Formula & Symmetry & System & Theory & Remark & Result \\
\hline
cubic Cr2CuO4 & - & neutral H interstitial (H_i), 28-atom cell & DFT-LDA & - & electronic density of states near the Fermi level (within about 0.4 eV) 0.521 states/eV per atom; spin polarization around the Fermi energy 94.17 %; total spin moment per cell 21 Bohr magnetons; largest atomic spin magnetic moment 2.607 Bohr magnetons \\
BiPtHf6 & Pm-3 & - & r2SCAN meta-GGA & - & electronic density of states near the Fermi level (within about 0.4 eV) 0.778 states/eV per atom \\
Mn2FeB2 & P4/mbm & S substituting for B, 25% S & GGA-PBEsol & - & electronic density of states near the Fermi level (within about 0.4 eV) 0.869 states/eV per atom; spin polarization around the Fermi energy 6.31 %; total spin moment per cell 8.391 Bohr magnetons; largest atomic spin magnetic moment 1.612 Bohr magnetons \\
AuMg3N & Pm-3m & - & HSE06 hybrid DFT & - & electronic density of states near the Fermi level (within about 0.4 eV) 0.269 states/eV per atom \\
C15 Cr2Nb & - & - & SG4 & - & electronic density of states near the Fermi level (within about 0.4 eV) 1.124 states/eV per atom \\
AlNbHf2 & P4/mmm & neutral antisite Al on the Hf sublattice (Al_Hf), 32-atom cell & GGA-PBEsol & - & electronic density of states near the Fermi level (within about 0.4 eV) 0.884 states/eV per atom \\
rutile-type RuO2 & - & Co incorporated on the Ru sublattice (Co_Ru), 12.5% Co & r2SCAN+SOC & - & electronic density of states near the Fermi level (within about 0.4 eV) 0.574 states/eV per atom \\
Sr2Ca6Ir & Fm-3m & La substituting for Ca, 1 in 24 & HSE06 hybrid DFT & - & electronic density of states near the Fermi level (within about 0.4 eV) 0.766 states/eV per atom \\
Mg3Y3IrCuZn & P3 & neutral Mg-on-Y antisite, 27-atom cell & optB88-vdW & - & electronic density of states near the Fermi level (within about 0.4 eV) 0.709 states/eV per atom \\
CrPd6Sn & P4/mmm & - & GGA-PBEsol & - & electronic density of states near the Fermi level (within about 0.4 eV) 0.913 states/eV per atom; spin polarization around the Fermi energy 46.19 %; largest atomic spin magnetic moment 2.835 Bohr magnetons \\
inverse Heusler GaCoMn2 & F-43m & Zn incorporated on the Mn sublattice (Zn_Mn) (next to 4 Co and 4 Mn), 1 in 16 & r2SCAN meta-GGA & - & electronic density of states near the Fermi level (within about 0.4 eV) 0.458 states/eV per atom; spin polarization around the Fermi energy -7.93 %; total spin moment per cell 60.99 Bohr magnetons; largest atomic spin magnetic moment 3.663 Bohr magnetons \\
ULiN2 & I4_1/amd & - & GGA-PBEsol & - & electronic density of states near the Fermi level (within about 0.4 eV) 0.929 states/eV per atom; spin polarization around the Fermi energy 65.87 %; largest atomic spin magnetic moment 0.797 Bohr magnetons \\
Zn2Pd9Ta & P4/mmm & neutral antisite Pd on the Ta sublattice (Pd_Ta), 48-atom cell & GGA-PBEsol & - & electronic density of states near the Fermi level (within about 0.4 eV) 0.822 states/eV per atom \\
Ga3N2P & P3m1 & - & HSE06 hybrid DFT & - & electronic density of states near the Fermi level (within about 0.4 eV) 0.041 states/eV per atom \\
Pt5Se8Te2 & P-3m1 & neutral Se-on-Pt antisite (site 2 of 3), 45-atom cell & GFN1-xTB (tight binding) & - & electronic density of states near the Fermi level (within about 0.4 eV) 0.335 states/eV per atom \\
Nb6PdGa & Pm-3 & Si substituting for Ga, 1 in 4 & r2SCAN+rVV10 & - & electronic density of states near the Fermi level (within about 0.4 eV) 1.151 states/eV per atom \\
Mo3AsP2 & R32 & - & GGA-PBEsol & - & electronic density of states near the Fermi level (within about 0.4 eV) 0.422 states/eV per atom; ΔH_mix relative to MoP (P-6m2) and MoAs (P-6m2) 18.75 meV per atom \\
MgCdPt3Si & R3m & - & N12 & doubtful: the average over energy may be far from the value at the Fermi level itself, and can even change the other way & electronic density of states near the Fermi level (within about 0.4 eV) 0.266 states/eV per atom \\
BiAu3Pd12 & P4/mmm & neutral Au vacancy defect (Vac_Au) (site 1 of 2), 32-atom cell & r2SCAN meta-GGA & - & electronic density of states near the Fermi level (within about 0.4 eV) 1.003 states/eV per atom \\
Nb15Ti & Pm-3m & - & AM05 & - & electronic density of states near the Fermi level (within about 0.4 eV) 1.485 states/eV per atom \\
Ta5HfC6 & C2/m & Mn incorporated on the Ta sublattice (Mn_Ta) (site 3 of 3), 1 in 15 & r2SCAN meta-GGA & - & electronic density of states near the Fermi level (within about 0.4 eV) 0.283 states/eV per atom; spin polarization around the Fermi energy 8.08 % \\
beta-AuTi3 & - & Na incorporated on the Au sublattice (Na_Au), 1 in 8 & HSE06 hybrid DFT & - & electronic density of states near the Fermi level (within about 0.4 eV) 0.628 states/eV per atom \\
AuAgCoY8 & Cm & - & r2SCAN meta-GGA & - & electronic density of states near the Fermi level (within about 0.4 eV) 0.849 states/eV per atom; ΔH_mix relative to Y8CoAg2 (C2/m) and Y8CoAu2 (C2/m) 0.899 meV per atom \\
AgPt4Te8 & I-4m2 & P incorporated on the Te sublattice (P_Te) (4-fold site), 1 in 16 & LAK & - & electronic density of states near the Fermi level (within about 0.4 eV) 0.316 states/eV per atom \\
W4TaN5 & Cm & neutral antisite Ta on the W sublattice (Ta_W) (site 1 of 2), 30-atom cell & DFT-LDA & - & electronic density of states near the Fermi level (within about 0.4 eV) 0.428 states/eV per atom \\
AlRh3Ca2Si4 & P-4m2 & neutral Ca vacancy defect (Vac_Ca), 30-atom cell & HSE06 hybrid DFT & - & electronic density of states near the Fermi level (within about 0.4 eV) 0.414 states/eV per atom \\
Ta5B2Si & Fmmm & Sn incorporated on the Si sublattice (Sn_Si), 1 in 4 & r2SCAN meta-GGA & - & electronic density of states near the Fermi level (within about 0.4 eV) 0.307 states/eV per atom \\
Pd4Mo & R-3m & - & r2SCAN meta-GGA & - & electronic density of states near the Fermi level (within about 0.4 eV) 1.105 states/eV per atom \\
Al5Co & I4/mcm & neutral Al vacancy defect (Vac_Al) (2-fold site), 24-atom cell & OFR2 & - & electronic density of states near the Fermi level (within about 0.4 eV) 0.418 states/eV per atom \\
CsCu4S3 & P4/mmm & neutral Cs vacancy, 32-atom cell & GGA-PBEsol & - & electronic density of states near the Fermi level (within about 0.4 eV) 0.550 states/eV per atom \\
Ga5CuPd6 & P2/m & - & GGA-PBEsol & - & electronic density of states near the Fermi level (within about 0.4 eV) 0.406 states/eV per atom \\
Fe2RuBa3O9 & P-3m1 & Re incorporated on the Fe sublattice (Re_Fe), 1 in 4 & GGA-PBEsol & - & electronic density of states near the Fermi level (within about 0.4 eV) 0.333 states/eV per atom; spin polarization around the Fermi energy -25.86 %; total spin moment per cell 15.33 Bohr magnetons; largest atomic spin magnetic moment 3.526 Bohr magnetons \\